crystal	theory	remark	result
1T-PtS<sub>2</sub> monolayer, free-standing, with adjacent upper-face and lower-face S vacancies at minimum separation and one Sb atom	rev-vdW-DF2 on r²SCAN+rVV10 geometries	not checked against measurements; the empty opening is metastable; leaving the opening costs more	out-of-plane migration barrier through the layer from the landing site 1.73 eV
one Pd atom on free-standing pristine monolayer 1T-TiS2	RPBE on r²SCAN+rVV10 geometries	not checked against measurements	out-of-plane migration barrier through the layer from the landing site 2.27 eV
single Hf atom on unsupported single-vacancy (SV) graphene, one C removed and the 3 vacancy-edge atoms exchanged for N	r²SCAN+rVV10	not checked against measurements; assumes that the spin changes freely; leaving the opening costs more	out-of-plane migration barrier through the layer from the landing site 1.87 eV
single Re atom on freestanding pristine monolayer 1H-MoSe<sub>2</sub>	rev-vdW-DF2 on r²SCAN+rVV10 geometries	not checked against measurements; a trap on the path costs more to leave	out-of-plane migration barrier through the layer from the landing site 0.01 eV
lone Li atom on a free-standing graphene sheet with a 555777-type double vacancy	RPBE on r²SCAN+rVV10 geometries	not checked against measurements	out-of-plane migration barrier through the layer from the landing site 2.95 eV
Bi adatom on free-standing 1L 1H-WS<sub>2</sub> with one V_W point defect	rev-vdW-DF2 on r²SCAN+rVV10 geometries	not checked against measurements; a trap on the path costs more to leave; leaving the opening costs more	out-of-plane migration barrier through the layer from the landing site 1.41 eV
one Li atom on free-standing pristine hexagonal bilayer SiO2	r²SCAN+rVV10	not checked against measurements	out-of-plane migration barrier through the layer from the landing site 0.52 eV
single Bi atom on Se-deficient freestanding monolayer 1H-WSe<sub>2</sub>, two neighbouring Se atoms removed from the top surface	RPBE on r²SCAN+rVV10 geometries	not checked against measurements	through-sheet diffusion barrier from above, starting at the landing site 6.33 eV; crossing barrier from the lower face to the upper face, with the landed adatom as initial state 4.25 eV
1T-ZrS<sub>2</sub> monolayer, free-standing, with adjacent upper-face and lower-face S vacancies at minimum separation and one Ni atom	RPBE on r²SCAN+rVV10 geometries	not checked against measurements; the empty opening is metastable	out-of-plane migration barrier through the layer from the landing site 1.45 eV
one W atom on a perfect, vacancy-free 1T-HfSe<sub>2</sub> ML sheet (freestanding)	HSE06+rVV10 on r²SCAN+rVV10 geometries	not checked against measurements	out-of-plane migration barrier through the layer from the landing site 1.74 eV
individual Au atom on a free-standing 1H-WS<sub>2</sub> membrane with a defect cut from its upper face by removing one W and three S atoms bonded to it	rev-vdW-DF2 on r²SCAN+rVV10 geometries	not checked against measurements; from below, a trap on the path costs more to leave; leaving the opening costs more	through-sheet diffusion barrier from above, starting at the landing site 0.41 eV; crossing barrier from the lower face to the upper face, with the landed adatom as initial state 0.32 eV
Sr adatom on free-standing 1L 1H-MoS<sub>2</sub> with one V_Mo point defect	RPBE on r²SCAN+rVV10 geometries	not checked against measurements; leaving the opening costs more	out-of-plane migration barrier through the layer from the landing site 1.10 eV
one Cu atom on free-standing pristine monolayer 1T-TiS2	RPBE on r²SCAN+rVV10 geometries	not checked against measurements	out-of-plane migration barrier through the layer from the landing site 2.01 eV
one Li atom on free-standing monolayer 1T-PtSe2 with one Se vacancy in the upper face	RPBE on r²SCAN+rVV10 geometries	not checked against measurements	through-sheet diffusion barrier from above, starting at the landing site 1.18 eV; crossing barrier from the lower face to the upper face, with the landed adatom as initial state 1.03 eV
one Ag atom adsorbed on 2% biaxially tensile-strained free-standing pristine graphene	RPBE on r²SCAN+rVV10 geometries	not checked against measurements	out-of-plane migration barrier through the layer from the landing site 10.99 eV
one Ru atom on a perfect, vacancy-free 1T-HfS<sub>2</sub> ML sheet (freestanding)	r²SCAN+rVV10	not checked against measurements; assumes that the spin changes freely	out-of-plane migration barrier through the layer from the landing site 2.62 eV